First-principles data

Pt3O4 in Pm-3n was studied in r2SCAN-L, where its calculated bandgap energy equals 0.00 eV.